First-principles data

With r2SCAN meta-GGA, we obtain for the (100) surface of IrNbTa (space group Cmmm, no. 65) an adsorption energy of whole CH4 in r2SCAN of -0.28 eV.
With r2SCAN meta-GGA, we obtain for Hg5Pd5Mg2Te2 (space group Cmcm, no. 63) a formation energy of -0.4 eV per atom.
Calculations on Pb2ZnTeO6 (space group Fm-3m) with HSE06 hybrid DFT yield a volume of 13 Å³ per atom.
With the study of doping limits (r2SCAN, against HSE06's band edges), we obtain for Lu2Ba2Se5 (space group Cmc21, no. 36) a n-type doping limit below the conduction-band bottom of -0.88 eV.
With HSE06 hybrid DFT, we obtain for In2SrS4 (space group Fddd, no. 70) a calculated least direct gap of 3.22 eV and a calculated band gap with spin-orbit coupling of 3.19 eV.
Calculations on V(O)^× in Mo2ZnO7 (space group P21/c, no. 14) (O-rich) with r2SCAN meta-GGA yield a formation energy of 3.8 eV.
With r2SCAN meta-GGA, we obtain for the (010) surface of ordered CuSe0.5S0.5 (space group Pna21, no. 33) a work function of 5.9 eV.
Calculations on Na2Sc2SnS6 (space group C2/m) with r2SCAN meta-GGA yield a net magnetic moment of 0.0 μB per atom.
With r2SCAN meta-GGA, we obtain for the (110) surface of Pt2Cu5PbO12 (space group Pn-3, no. 201) (slab: large) an adsorption energy of H2O by r2SCAN of -1.24 eV, an adsorption energy of NH3 by r2SCAN of -2.04 eV and an adsorption energy of H2O less that of NH3 by r2SCAN of 0.80 eV.
With r2SCAN meta-GGA, we obtain for Os5Hf4Si (space group P4/mmm, no. 123) a net magnetic moment of 0.0 μB per atom.
Calculations on Ag2YLu4Na3O10 (space group R-3m, no. 166) with HSE06 hybrid DFT yield a calculated least direct gap of 4.54 eV.
With r2SCAN meta-GGA, we obtain for GaNa2F5 (space group Cmcm, no. 63) a density of 3.06 g/cm³, an energy above competing phases of 32 meV/atom and a cohesive energy of 4.15 eV/atom.
With r2SCAN+rVV10, we obtain for Ni4AgBi5 (space group Cmcm) a bulk modulus of 97 GPa.
Calculations on V7O8 (space group Cm) with r2SCAN+U (remark: the magnetic order is undecided) yield a net magnetic moment of 0.0 μB per atom.
Calculations on Cu4V5 (space group I4/mmm, no. 139) with r2SCAN meta-GGA yield a net magnetic moment of 0.0 μB per atom.
With r2SCAN meta-GGA, we obtain for Sn3Pt2CoTe3 (space group Pca21, no. 29) a density of 9.67 g/cm³, an energy above competing phases of 53 meV/atom, a cohesive energy of 4.02 eV/atom and a states at Fermi level of 0.27 per eV per atom.
Calculations on LaPa3N4 (space group Cmmm) with r2SCAN meta-GGA yield a density of 11.70 g/cm³, an energy above competing phases of 55 meV/atom, a cohesive energy of 6.99 eV/atom and a states at Fermi level of 0.59 per eV per atom.
With DD-r2SCANH with spin-orbit coupling, we obtain for ZrBaGe3O9 (space group P-6c2, no. 188) a calculated band gap of 7.4 eV.
With r2SCAN+rVV10, without spin-orbit coupling, at 300 K, we obtain for MgCaS2 (space group Fd-3m, no. 227) a density-of-states mass of the electrons of 0.47 mₑ and a density-of-states mass of the holes of 2.31 mₑ.
Calculations on Re3Si (space group P42/n, no. 86) with r2SCAN meta-GGA yield a bulk modulus of 326 GPa.
With r2SCAN meta-GGA, we obtain for the (001) surface of Ga5ZnZr2 (space group I4/mmm, no. 139) a surface energy of 1.2 J/m².
With an optimally tuned hybrid (PBE-based, with a spin-orbit correction), we obtain for InGeSe3 (space group P-31m) a calculated excess of the least direct gap over the band gap, by the optimally tuned hybrid of 0.33 eV.
With r2SCAN meta-GGA, we obtain for the (010) surface of Tl4Au2Ca5 (space group Pbam, no. 55) a surface energy of 0.8 J/m².
With r2SCAN+rVV10, we obtain for K2Sc9Te10 (space group P-3m1) a shear modulus of 26 GPa and a Young's modulus of 66 GPa.